DFT results

Calculations on the formation of H2S and Cd(OH)2(H2O)2 from H2O and Cd(OH)(SH)(H2O)2 in aqueous solution (undissociated solutes at 1 mol L⁻¹ in pure water, no explicit solvent molecules) with LC-ωPBE-D3(BJ)/SMD//B3LYP-D4 (remark: checked against only a few measurements) yield a ΔG_rxn at 25 °C of 67.4 kJ mol⁻¹.